Task: estimate the HSE06 hybrid DFT result for H_i in a-In-Sn-Zn-O (In:Sn:Zn = 4:1:1) (realization no. 3 of the 150-atom cell, electron chemical potential at the CBM, atomic reference ½H2) (remark: a learned potential made the glass; the activation energy is too high, to judge by measurements on In-Ga-Zn oxides).
Answer: E_form,min + E_mig (long-range), charge +1 -0.35 eV

Q: What does HSE06 on r2SCAN+rVV10 geometries give for ZB Zn0.67Mg0.33O containing tin dopants on 4.17% of cation sites and compensating cation vacancies at a site fraction of 4.17% (fully relaxed Zn28Mg16Sn2O48 supercell, one special quasi-random structure) (remark: this method missed its lab check)?
A: The calculated energy band gap (counting any defect levels) is 2.52 eV.

Task: estimate the r2SCAN+rVV10 result for a single Nb adatom on bare rutile TiO2(110) (non-reacted adsorption configuration) (remark: this method missed its lab check; rests on an intact structure that is metastable against reacting with the surface; depends on the slab's thickness).
Answer: energy gain on adsorption of an isolated atom, E(slab) + E(free atom) − E(adatom/slab) 4.73 eV

Q: What does CCSD(T)//ωB97X-D3(BJ) give for the gas-phase dissociative electron attachment e⁻ + VCl3(OEt) → VCl3 + OEt⁻ (remark: not checked against measurements; some of this molecule's thresholds have a large triples correction)?
A: The thermodynamic threshold energy at 0 K is 1.96 eV.

Task: estimate the RPBE//r2SCAN+rVV10 result for the removal of one surface atom as H2O(g) on HBr-treated Al2O3(1-102) (alpha phase, bare before treatment, 1.6 molecules adsorbed per nm²) (1.22 nm² supercell) (remark: not checked against measurements; an upper bound).
Answer: minimum removal energy over the sites sampled, any ligands coming from the surface 2.16 eV

Q: What does r2SCAN meta-GGA give for RhSi (P213) (B20 structure, in shear on (001) along [110], other stresses relaxed)?
A: The shear-induced dilatation at 20.1% shear strain is 2.1 %, the shear-induced dilatation at 21% shear strain is 2.5 %, the shear-induced dilatation at 21.9% shear strain is 3.1 %, the shear-induced dilatation at 22.8% shear strain is 3.7 % and the shear-induced dilatation at 24.5% shear strain is 4.8 %.

Q: What does LAK give for ZrPtGa (P-62m) (remark: not checked against measurements; the lattice has imaginary phonons at 295 K in one or more functionals)?
A: The total Fermi surface area, summed over both spins is 11.0 Å⁻², the average carrier speed at the Fermi level is 6.14 ×10⁵ m/s and the electronic density of states at the Fermi energy, N(E_F) is 0.200 states/(eV atom).

Task: estimate the r2SCAN+rVV10 result for a C atom (bonded to 3 H and N) of intact adsorbed MeNH2 on bare C54-TiSi2(001) (coverage 0.64 per nm²) (remark: the thin slab distorts; the surface is metastable, as it has a lower form).
Answer: bonded C–H distance 1.09 Å, bonded C–N distance 1.48 Å and perpendicular height above the outermost heavy atom of the adsorbate-free substrate 3.1 Å